{"formula": "Cu₂USr₂S₅", "sg": "C2/m", "case": "uniaxial ε_[001] = +3%, ε_⊥ = 0", "xc": "HSE06", "calculated electronic band gap [eV]": 1.56}